{"compound": "CdIn10GeTe13Se5", "space_group": "P1, #1", "method": "r2SCAN+rVV10", "magnetization M [μB/atom]": 0.00}
{"compound": "Zr5Ru4Si", "space_group": "P4/mmm, #123", "method": "r2SCAN", "magnetization M [μB/atom]": 0.00}
{"compound": "NiCd2", "space_group": "Fd-3m, #227", "method": "r2SCAN", "magnetization M [μB/atom]": 0.00}
{"compound": "GaTiO3", "space_group": "C2/m, #12", "method": "r2SCAN", "magnetization M [μB/atom]": 0.00}
{"compound": "NiCu2Be2", "space_group": "I4/mmm, #139", "method": "r2SCAN", "magnetization M [μB/atom]": 0.00}
{"compound": "Ba2CdTe3", "space_group": "Pnma, #62", "method": "r2SCAN+rVV10", "magnetization M [μB/atom]": 0.00}
{"compound": "KTi3Sb5", "space_group": "P6/mmm, #191", "method": "r2SCAN+rVV10", "magnetization M [μB/atom]": 0.00}
{"compound": "Zn2SiO4-III", "space_group": "Pnma", "method": "HSE06", "magnetization M [μB/atom]": 0.00}
{"compound": "AgSb2Se6", "space_group": "P-31m, #162", "method": "r2SCAN+rVV10", "magnetization M [μB/atom]": 0.00}
{"compound": "Cu2GeI4", "space_group": "P-3m1, #164", "method": "r2SCAN", "magnetization M [μB/atom]": 0.00}
{"compound": "Pd6TlBi11", "space_group": "Cm, #8", "method": "r2SCAN", "magnetization M [μB/atom]": 0.00}
{"compound": "Y3As5O12", "space_group": "I-43m", "method": "HSE06", "magnetization M [μB/atom]": 0.00}
{"compound": "BeScAlO4", "space_group": "Pnma, #62", "method": "PBEsol", "magnetization M [μB/atom]": 0.00}
{"compound": "Se5S", "space_group": "C2, #5", "method": "r2SCAN+rVV10", "magnetization M [μB/atom]": 0.00}
{"compound": "SrLaMnAlO6", "space_group": "P4/nmm, #129", "method": "r2SCAN+rVV10", "magnetization M [μB/atom]": 0.00}
{"compound": "Hf3Nb3Mo3C8", "space_group": "P31m, #157", "method": "r2SCAN", "magnetization M [μB/atom]": 0.00}
{"compound": "W4Mo4Re3Si22", "space_group": "C2/m, #12", "method": "r2SCAN", "magnetization M [μB/atom]": 0.00}
{"compound": "LaSF (lanthanum fluoride sulfide)", "space_group": "P63/mmc, #194", "method": "r2SCAN", "magnetization M [μB/atom]": 0.00}
{"compound": "CsMgBeClF4", "space_group": "F-43m", "method": "HSE06", "magnetization M [μB/atom]": 0.00}
{"compound": "BiB2Se4", "space_group": "P4/nnc", "method": "r2SCAN+rVV10", "magnetization M [μB/atom]": 0.00}
{"compound": "NaZr7Si7Te7", "space_group": "Fmmm, #69", "method": "r2SCAN", "magnetization M [μB/atom]": 0.00}
{"compound": "BaTeO3 (barium tellurite)", "space_group": "P21/m, #11", "method": "r2SCAN", "magnetization M [μB/atom]": 0.00}
{"compound": "Na7Mg8CdOF23", "space_group": "P1, #1", "method": "r2SCAN+rVV10", "magnetization M [μB/atom]": 0.00}
{"compound": "Li2FeAlO4", "space_group": "I-4, #82", "method": "r2SCAN+U", "magnetization M [μB/atom]": 0.00}